Simulation summary

- monoclinic Eu(HF)(BF$_4$)$_2$F [P2$_1$/m, No. 11]: DFT-r2SCAN depth of the other spin channel's band edge below the valence band maximum 0.78 eV, spin splitting between the conduction band edges 3.77 eV
- trigonal NaAgIrF$_6$ [P-31c, No. 163]: DFT-r2SCAN depth of the other spin channel's band edge below the valence band maximum 0.18 eV, spin splitting between the conduction band edges 2.33 eV
- monoclinic PuHCl$_6$ [C2/c, No. 15]: r2SCAN+rVV10 depth of the other spin channel's band edge below the valence band maximum 0.20 eV, spin splitting between the conduction band edges 0.70 eV
- Sr3CdRhO6 [R-3c]: DFT-r2SCAN depth of the other spin channel's band edge below the valence band maximum 0.19 eV, spin splitting between the conduction band edges 2.47 eV
- monoclinic NaEu(SO$_4$)$_2$ [P2$_1$/m, No. 11]: DFT-r2SCAN depth of the other spin channel's band edge below the valence band maximum 0.07 eV, spin splitting between the conduction band edges 3.98 eV
- monoclinic KCr(CO$_3$)(PO$_4$) [P2$_1$, No. 4]: r2SCAN+U depth of the other spin channel's band edge below the valence band maximum 0.47 eV, spin splitting between the conduction band edges 1.74 eV
- triclinic Ge$_2$MoF$_8$ [P-1, No. 2]: r2SCAN+U+rVV10 depth of the other spin channel's band edge below the valence band maximum 0.68 eV, spin splitting between the conduction band edges 1.06 eV
- tetragonal MnV$_2$O$_4$ [I4$_1$/a, No. 88]: r2SCAN+U depth of the other spin channel's band edge below the valence band maximum 0.77 eV, spin splitting between the conduction band edges 0.38 eV
- tetragonal CrOF$_3$ [P4$_1$, No. 76]: r2SCAN+U depth of the other spin channel's band edge below the valence band maximum 1.31 eV, spin splitting between the conduction band edges 0.84 eV
- Rb3CeAc2Te6 [C2/m]: r2SCAN+rVV10 depth of the other spin channel's band edge below the valence band maximum 0.79 eV, spin splitting between the conduction band edges 0.27 eV
- monoclinic Mn$_2$CrO$_5$ [P2/c, No. 13]: r2SCAN+U depth of the other spin channel's band edge below the valence band maximum 1.68 eV, spin splitting between the conduction band edges 1.37 eV
- orthorhombic Ba$_4$CoTi$_2$O$_{10}$ [Cmce, No. 64]: r2SCAN+U depth of the other spin channel's band edge below the valence band maximum 0.13 eV, spin splitting between the conduction band edges 0.31 eV
- monoclinic Ca$_3$CePu$_2$N$_6$ [C2/m, No. 12]: DFT-r2SCAN depth of the other spin channel's band edge below the valence band maximum 1.17 eV, spin splitting between the conduction band edges 0.33 eV
- BaCu3V2O8(OH)2 [P-1]: r2SCAN+U depth of the other spin channel's band edge below the valence band maximum 0.01 eV, spin splitting between the conduction band edges 0.06 eV
- rhombohedral Ni$_3$MnCr$_2$(PO$_4$)$_6$ [R3, No. 146]: r2SCAN+U depth of the other spin channel's band edge below the valence band maximum 0.32 eV, spin splitting between the conduction band edges 1.41 eV
- monoclinic K$_2$TlUCl$_6$ [C2/m, No. 12]: r2SCAN+U depth of the other spin channel's band edge below the valence band maximum 2.59 eV, spin splitting between the conduction band edges 0.20 eV
- monoclinic MgPaI$_6$ [C2/m, No. 12]: r2SCAN+rVV10 depth of the other spin channel's band edge below the valence band maximum 1.17 eV, spin splitting between the conduction band edges 0.53 eV
- Cs(BF4)2 [C2/m]: DFT-r2SCAN depth of the other spin channel's band edge below the valence band maximum 0.02 eV, spin splitting between the conduction band edges 8.15 eV
- GdYF6 [P-6]: DFT-r2SCAN depth of the other spin channel's band edge below the valence band maximum 0.21 eV, spin splitting between the conduction band edges 2.14 eV
- rhombohedral CdPuF$_6$ [R-3m, No. 166]: r2SCAN+U depth of the other spin channel's band edge below the valence band maximum 1.49 eV, spin splitting between the conduction band edges 1.01 eV
- AgInCr4Se8 [F-43m]: DFT-r2SCAN depth of the other spin channel's band edge below the valence band maximum 0.03 eV, spin splitting between the conduction band edges 0.43 eV
- BaNpMoO6 [C2]: r2SCAN+U depth of the other spin channel's band edge below the valence band maximum 1.76 eV, spin splitting between the conduction band edges 0.37 eV
- RbMn2PuBr8 [P-3]: r2SCAN+U depth of the other spin channel's band edge below the valence band maximum 0.39 eV, spin splitting between the conduction band edges 1.63 eV
- trigonal SrPdCr$_2$O$_8$ [P-3, No. 147]: DFT-r2SCAN depth of the other spin channel's band edge below the valence band maximum 0.62 eV, spin splitting between the conduction band edges 0.51 eV
- spinel CdCr2Se4 [Fd-3m]: DFT-r2SCAN depth of the other spin channel's band edge below the valence band maximum 0.11 eV, spin splitting between the conduction band edges 0.09 eV
- rhombohedral K$_7$SrGd$_2$B$_{15}$O$_{30}$ [R32, No. 155]: DFT-r2SCAN depth of the other spin channel's band edge below the valence band maximum 0.18 eV, spin splitting between the conduction band edges 0.01 eV
- C24H16Cu4N30 [P-1]: r2SCAN+rVV10 depth of the other spin channel's band edge below the valence band maximum 0.26 eV, spin splitting between the conduction band edges 0.26 eV
- cubic Ca$_6$NpO$_8$ [Fm-3m, No. 225]: r2SCAN+U depth of the other spin channel's band edge below the valence band maximum 1.94 eV, spin splitting between the conduction band edges 0.12 eV
- monoclinic C$_8$H$_{18}$Cl$_3$FeN$_2$O$_6$ [C2, No. 5]: r2SCAN+U+rVV10 depth of the other spin channel's band edge below the valence band maximum 0.17 eV, spin splitting between the conduction band edges 1.38 eV
- C28H24Cl2CuN16O8 [P-1]: r2SCAN+rVV10 depth of the other spin channel's band edge below the valence band maximum 0.14 eV, spin splitting between the conduction band edges 1.17 eV
- tetragonal Li$_2$LaGdF$_8$ [I-4, No. 82]: DFT-r2SCAN depth of the other spin channel's band edge below the valence band maximum 0.27 eV, spin splitting between the conduction band edges 0.83 eV
- KZn(O2)Cl3 [P21/c]: r2SCAN+rVV10 depth of the other spin channel's band edge below the valence band maximum 0.24 eV, spin splitting between the conduction band edges 2.45 eV